{"compound": "a-InGaZnO₄ at a low density of 5.53 g/cm³", "system": "O atom (bonded to 2 Ga and 2 Zn; 3.97 Å from the defect) at an O vacancy holding two H (charge +2; as one H on metal and a hydroxyl; the missing O was bonded to 2 In, 1 Ga and 1 Zn; nearest metals Ga at 1.7 Å, Zn at 2.0 Å, In at 2.6 Å, In at 2.9 Å and Ga at 3.1 Å)", "method": "DFT-r2SCAN", "remark": "not checked against measurements; a learned potential made the glass; without the cell's charged background, about 0.2 eV higher per unit of positive charge; with the core hole its sign may differ", "initial-state O 1s core-level shift (CLS) from the mean O binding energy in the defect-free film [eV]": 0.72, "defect-induced initial-state shift in the O 1s binding energy of the same atom [eV]": 0.09}
{"compound": "Si", "system": "Y on a lattice site, charge 0, spin 1/2, about C1 symmetry, nucleus: Y with 6 Si at 2.70 to 3.31 Å, part of the defect, 2.8 Å from the atom with the most spin", "method": "PBEsol on HSE06 geometries", "remark": "sensitive to the k-mesh", "atomic spin population (Voronoi partitioning) [electrons]": 0.053}
{"compound": "GaF₃(011̄2) (5-fold-coordinated site)", "system": "reaction Ga* + F* + HCl(g) → GaCl* + HF(g) at a top Ga atom (originally bonded to 5 F), 2.01 nm² surface cell", "method": "RPBE//r2SCAN+rVV10", "remark": "not checked against measurements; a state may be metastable", "ΔE of ligand uptake [eV]": 0.17}
{"compound": "a Ge dangling bond (backed by three O) with added H near the interface of nitrided GeO2 on Ge(001)", "system": "5.1 Å into the amorphous GeO2 from interface 1", "method": "DFT-r2SCAN", "remark": "one site in one model; this method missed its lab check", "germanium-hydrogen bond length, charge state 0 [angstrom]": 1.508, "harmonic ν(Ge-H) at charge state 0 [cm^-1]": 2228, "anharmonic Ge-H stretch wavenumber, charge state 0 [cm^-1]": 2162, "harmonic Ge-D stretch wavenumber at charge state 0 [cm^-1]": 1587, "anharmonically corrected Ge-D stretch wavenumber for charge state 0 [cm^-1]": 1553}
{"compound": "amorphous-phase Ga₂O₃", "system": "Ga atom (bonded to 5 O; to 6 O without the defect; 2.23 Å from the defect) at an O vacancy holding two H (charge +2; as one H on metal and a hydroxyl; the missing O was bonded to 4 Ga; nearest metals Ga at 1.8 Å, Ga at 2.1 Å, Ga at 2.2 Å, Ga at 2.4 Å and Ga at 3.3 Å)", "method": "LAK on r2SCAN geometries", "remark": "such values missed their lab check; a learned potential made the glass", "NQCC C_Q for Ga-71 [MHz]": -12.2}
{"compound": "Lu-substituted wurtzite GaN (16.7% cation-site substitution)", "system": "(0001) film, -3% epitaxial strain, one Ga₄₀Lu₈N₄₈ SQS supercell", "method": "r2SCAN+rVV10", "density (ρ) [g/cm^3]": 7.237, "effective polar optical phonon frequency in the plane normal to c [cm^-1]": 563, "effective polar phonon frequency parallel to c [cm^-1]": 528}
{"compound": "F diffusion along the bcc W Σ3[11̄0](111) STGB", "method": "DFT-PBEsol", "remark": "the same calculation in r2SCAN missed its lab check", "segregation energy referenced to the solute's lowest-energy site in bulk W (negative values favor segregation) [eV]": -2.79}
{"compound": "CoSi", "space_group": "P2₁3", "system": "freestanding (100) thin film (t = 0.66 nm), film of 12 atomic layers, two mixed Co/Si surfaces cut 1.32 Å above the underlying Co/Si layer, current along the more poorly conducting in-plane <100> direction at 300 K, site-projected using atomic spheres", "method": "DFT-r2SCAN", "remark": "magnetic here, unlike the bulk, perhaps spuriously; functionals differ widely on its moments", "relative contribution of atomic layer 1 from the top (silicon) to the ballistic conductance [%]": 2.8, "relative contribution of atomic layer 2 from the top (cobalt) to the ballistic conductance [%]": 13.9, "relative contribution of atomic layer 3 from the top (cobalt) to the ballistic conductance [%]": 14.0, "relative contribution of atomic layer 4 from the top (silicon) to the ballistic conductance [%]": 1.3, "relative contribution of atomic layer 5 from the top (silicon) to the ballistic conductance [%]": 1.2, "relative contribution of atomic layer 6 from the top (cobalt) to the ballistic conductance [%]": 13.2}
{"compound": "In substituting for one Ni atom at a depth of 2.1 Å in Al/Ni-terminated NiAl(110)", "method": "rev-vdW-DF2", "remark": "metastable, as a structure with a displaced host atom lies over 1 eV lower", "In height above the topmost atoms of the clean surface [angstrom]": -1.89, "In displacement from the ideal lattice site [angstrom]": 0.25, "nearest In–Al separation [angstrom]": 2.64, "nearest In–Ni separation [angstrom]": 2.67, "net charge on indium (Bader partitioning) [e]": -0.64, "maximum relaxation distance of any host atom [angstrom]": 0.46}
{"compound": "(0001) slab in vacuum with 10 cation layers cleaved from bulk wurtzite AlN (space group P6_3mc)", "system": "3 H⁺ on the negative surface balanced by as many OH⁻ on the positive surface, adsorbed in a 33 Å² (2×2) cell", "method": "r2SCAN+rVV10", "remark": "not checked against measurements", "mean cation–O bond length for 3-coordinate O on the positively polarized surface [angstrom]": 1.90, "average Bader charge of 3-fold coordinated O on the positive polar surface [e]": -1.69}
{"compound": "surface step Ir(CH₃C(O)CC(CH₃)O)(CO)₂* → Ir(CO)₂* + CH₃C(O)CC(CH₃)O* on the Ir(111) surface", "method": "harmonic transition-state theory on optB88-vdW//rev-vdW-DF2", "remark": "the same calculation in rev-vdW-DF2 missed its lab check on barriers", "log10 k_f(200 °C) in s⁻¹": 9.6, "log10 k_f(300 °C) in s⁻¹": 10.4, "log10 k_f(400 °C) in s⁻¹": 10.9, "log10 of the backward rate constant in site⁻¹ s⁻¹ at 300 °C and unit coverages": 9.6}
{"compound": "Yb-substituted wurtzite AlN (33.3% cation-site substitution)", "system": "stress-free, Al₃₂Yb₁₆N₄₈ SQS supercell, one configuration", "method": "DFT-PBEsol", "ε_⊥(0) relative to c at fixed strain": 9.96, "clamped static relative permittivity along the c axis": 13.19}
{"compound": "a single Cu adatom on Co(0001) with Ag in a quarter of its top layer", "method": "RPBE", "remark": "the added element's arrangement is assumed", "d_TS(ad–Co), shortest, lowest-barrier hop [angstrom]": 2.29, "height above the topmost atom of the clean surface at the saddle point of the lowest-barrier hop [angstrom]": 1.36, "atoms-in-molecules (AIM) charge at the saddle point of the minimum-barrier hop [e]": 0.05, "magnitude of the adatom's Hirshfeld spin moment at the transition state of the lowest-barrier hop [Bohr magnetons]": 0.03}
{"compound": "Nb on W's site in free-standing monolayer WSi2N4", "method": "rev-vdW-DF2", "remark": "a carrier spreads over the cell; not checked against measurements", "formation energy in the neutral charge state with bulk bcc Nb and bcc W as references [eV]": -0.31}
{"compound": "the reaction MoO(NH)Cl4* → MoO(HCl)NCl3* on Mo/N-terminated β-Mo2N(001)", "method": "rev-vdW-DF2", "remark": "this method missed its lab check; the barrier may be too low, as DFT didn't follow the whole path", "intrinsic activation energy of the surface step, from the adsorbed reactant [eV]": 1.45}
{"compound": "amorphous In-Ga-Zn-O (In:Ga:Zn = 10:1:1)", "system": "O atom (bonded to 3 In at 2.07 to 2.08 Å), sample 2, generated by quenching, no defect introduced", "method": "DFT-r2SCAN", "remark": "such values missed their lab check; a learned potential made the glass", "nuclear quadrupole coupling constant C_Q of ¹⁷O [MHz]": 5.70, "quadrupolar asymmetry parameter η_Q": 0.19}